Compound, Space group, System, Theory, ΔE_sub [eV]
tetragonal Hf₅Pd₃, P4/mmm, "Ni_Pd (site 1 of 2), substituted fraction x = 1/12", r2SCAN, 0.82